DFT results

## MgZn2N2 in P-3m1
DFT-r2SCAN results
largest ωLO among the polar modes: 611 cm-1

## W2Mg4O9 in C2/c
r²SCAN+U and HSE06 results
largest ωLO among the polar modes: 859 cm-1

## K2CuP2O7 in P-421m
r²SCAN and HSE06 results
largest ωLO among the polar modes: 1244 cm-1

## WCa2SrN4 in Pbca
DFT-r2SCAN results
largest ωLO among the polar modes: 927 cm-1

## SrCaCo(PO4)2 in P-1
PBEsol+U results
largest ωLO among the polar modes: 1126 cm-1

## CaSeO3 in P21/c
DFT-r2SCAN results
largest ωLO among the polar modes: 859 cm-1

## MoFeLaCaO6 in Pc
r²SCAN+U and HSE06 results
largest ωLO among the polar modes: 710 cm-1

## Pt2PdFeO6 in Cmmm
r²SCAN+U and HSE06 results
largest ωLO among the polar modes: 728 cm-1

## Na2Ta2P6O21 in P63/m
DFT-r2SCAN results
largest ωLO among the polar modes: 1319 cm-1

## Pd3Zn2O8 in C2/m
DFT-r2SCAN results
largest ωLO among the polar modes: 688 cm-1

## BiGaPd2Zr2 in I-42d
DFT-r2SCAN results
largest ωLO among the polar modes: 225 cm-1

## ScGaTeO6 in P-31c
DFT-r2SCAN results
largest ωLO among the polar modes: 761 cm-1

## SnZrNi2O6 in R3
r²SCAN+U and HSE06 results
largest ωLO among the polar modes: 719 cm-1

## GdSeO3Cl in Pnma
r²SCAN and HSE06 results
largest ωLO among the polar modes: 901 cm-1

## MoGa2O6 in P42/mnm
DFT-r2SCAN results
largest ωLO among the polar modes: 786 cm-1

## TaRhSr4O8 in Cmmm
DFT-r2SCAN results
largest ωLO among the polar modes: 783 cm-1

## CaSbAsO6 in P-31c
DFT-r2SCAN results
largest ωLO among the polar modes: 734 cm-1

## ludwigite (Mg2FeO5B)
r²SCAN+U and HSE06 results
largest ωLO among the polar modes: 1375 cm-1

## Fe2DyBaO5 in Pmma
r²SCAN+U and HSE06 results
largest ωLO among the polar modes: 687 cm-1

## GeTe2 in I-42d
r²SCAN and r²SCAN+rVV10 results
largest ωLO among the polar modes: 242 cm-1

## AlPtMnTi in F-43m
DFT-r2SCAN results
largest ωLO among the polar modes: 360 cm-1

## cubic CoKF3
r²SCAN+U and HSE06 results
largest ωLO among the polar modes: 527 cm-1

## ordered CdTe0.75Se0.25 in Pmm2
r²SCAN and r²SCAN+rVV10 results
largest ωLO among the polar modes: 188 cm-1

## CsTi(C2O4)2·5H2O in P21/m
r²SCAN+U+rVV10 and HSE06 results
largest ωLO among the polar modes: 3642 cm-1

## α-CaB2H8 in Fddd
DFT-r2SCAN results
remark: has imaginary modes
largest ωLO among the polar modes: 2482 cm-1

## CrMg2SrN4 in Pmn21
DFT-r2SCAN results
largest ωLO among the polar modes: 912 cm-1

## ordered Cd0.2Zn0.8Se in R3m
DFT-r2SCAN results
largest ωLO among the polar modes: 245 cm-1

## In5AgTe8 in P-42m
r²SCAN and r²SCAN+rVV10 results
largest ωLO among the polar modes: 191 cm-1

## Cr2FeS4 in C2/m
r²SCAN+U and PBEsol+U results
largest ωLO among the polar modes: 383 cm-1

## BaCaMn2O5 in P4/mmm
r²SCAN+U and HSE06 results
largest ωLO among the polar modes: 743 cm-1

## MoZn3N4 in Pmn21
DFT-r2SCAN results
largest ωLO among the polar modes: 849 cm-1

## ordered Mg0.5Hg0.5Te in Pmn21
r²SCAN and r²SCAN+rVV10 results
largest ωLO among the polar modes: 274 cm-1